Formula & Case & Functional & Remark & Binding energy of the Mo 3d5/2 photoemission line (zero at the Fermi level, calibrated using one measured line) [eV] & Mo 3d5/2 relative binding energy (substrate line set to zero) [eV] \\
\hline
p(2×1)-O/Mo(110) (0.5 ML, threefold hollow) & surface Mo atom (bonded to O and 10 Mo, and to Cl of the adsorbate; 1.1 Å below the adsorbate-free surface's top heavy atom; one of 4 alike) beside reacted TaCl5 (split into Cl4Ta (on Mo and O) and Cl (on Mo)), surface concentration Γ = 0.89 nm⁻² & PBEsol ΔSCF on r²SCAN+rVV10 geometries & its lab check passed, but had no case like this; other products may be lower & 228.05 & 0.15 \\